Computed values

Calculations on AgAuInBSe$_{4}$ in I$\bar{4}$ with PBEsol (remark: doubtful: the cell and its end members may not have kept one structure) yield an enthalpy of mixing ΔH$_{mix}$ from the I$\bar{4}$ end members Ag$_{2}$InBSe$_{4}$ and Au$_{2}$InBSe$_{4}$ of -0.777 meV per atom. Calculations on the (010) surface of Ti3Cu2Al4 in C2/m (8.5 Å film) with HISS yield a DOS within ~0.2 eV of E$_{F}$ of 0.414 states/eV per atom.